crystal	system	theory	remark	Ru 3d5/2 core-level binding energy relative to EF (calibrated against one experimental peak) [eV]	Ru 3d5/2 binding energy shift relative to the substrate peak [eV]
clean Ru(0001) surface	surface Ru atom (bonded to 9 Ru, and to C of the adsorbate; level with the adsorbate-free surface's top heavy atom; one of 9 alike) beside the adsorbed product of the step AlMe2* → AlMe* + Me* (earlier: AlMe3 monomer dissociates at its bond to Me), at a coverage of 0.99/nm²	RPBE ΔSCF on r²SCAN+rVV10 geometries	its lab check passed, but had no case like this; one Me had left the Al atom beforehand, which the equation doesn't show; the product may have lower forms	279.80	-0.19